Simulation summary

When Ra₂CrPuO₆ (radium chromium plutonium oxide) (space group Fm-3m) is calculated with r2SCAN+U, the formation enthalpy is -2.98 eV atom⁻¹.

When HfP₂O₆Cl₂ (space group P-3m1) is calculated with r2SCAN+rVV10, the formation enthalpy is -2.54 eV atom⁻¹.